Computed values

Q: What does r²SCAN shifted to the HSE06 gap give for monoclinic Ca2AlTaO6 in C2/m?
A: The energy at which direct absorption first reaches 1 per micrometre is 5.93 eV, the calculated absorption edge offset above E_g is 0.41 eV, the energy at which direct absorption first reaches 10 per micrometre is 6.20 eV, the α_direct at λ = 589 nm is 0.00 per μm and the ideal PCE at 0.5 μm absorber thickness (direct transitions only) is 0.0 %.